First-principles data

Compound; Symmetry; System; Theory; Remark; Result
Sr2CaAu; P4mm, #99; -; HSE06; -; calculated band gap 0.00 eV
CuAgCdGeS2Te2; C2; -; HISS; -; volume 25.5 Å³ per atom
AuBe; P213; -; r2SCAN; doubtful: the k-mesh, or the interpolation on it, may be too coarse; density of states within about 0.2 eV of the Fermi level 0.226 states/eV per atom
Ru3Ga; Fm-3m, #225; -; LDA; without LO-TO splitting; highest zone-center phonon 215 cm⁻¹
NaGeNO; Pmmn; -; HSE06; -; bulk modulus 131 GPa
ZrPt2Cu; I4/mmm, #139; -; PBEsol; -; lowest optical phonon at the zone centre (negative if imaginary) 117.3 cm⁻¹
VPd7; I4/mmm, #139; uniaxial strain ε = -1% along [110]; MEAM (force field); -; lowest optical phonon at the zone centre (negative if imaginary) 98.78 cm⁻¹
CoPt2Sn; P4/mmm, #123; -; HSE06; "not the ground state; doubtful: the run may have ended in a false, metastable or unconverged electronic or spin state"; magnetic moment 0.46 μB per atom
BaZnH2O2At2; Cm, #8; -; r2SCAN; -; volume 24.1 Å³ per atom
Al3In2P4Sb; P1; -; r2SCAN; -; volume 24.0 Å³ per atom
Ba2ZnCdSn2; C2/m, #12; -; PBEsol; doubtful: the cell and its end members may not have kept one structure; energy of mixing from BaZnSn and BaCdSn in the P63/mmc structure 4.771 meV/atom
V5WC3; P3m1, #156; -; rMS-RPBEl; -; density of states within about 0.2 eV of the Fermi level 0.523 states/eV per atom
CaMg2Au2; I4/mmm, #139; -; PET-MAD-S 1.6 (machine-learned potential); without LO-TO splitting; highest zone-center phonon 302 cm⁻¹
Mg4SSe2Te; P-4m2, #115; uniaxial strain ε = +1.6% along [110]; r2SCAN; -; "lowest optical phonon at the zone centre (negative if imaginary) 54.98 cm⁻¹; mean electronic relative permittivity 4.380; long-wavelength refractive index (mean over directions) 2.093"
Al2NP; P3m1; -1% biaxial strain in the (0001) plane; vdW-DF3-opt1; -; calculated band gap 0.00 eV
NaScS2; R3m, #160; -; AM05; -; calculated band gap 1.59 eV